NbVS2Se2, ultrathin sheet by rSCAN (remark: doubtful: it includes the strain energy of another functional's geometry) -> ΔE_mix vs. isostructural 2D VSSe and 2D NbSSe -11.30 meV/atom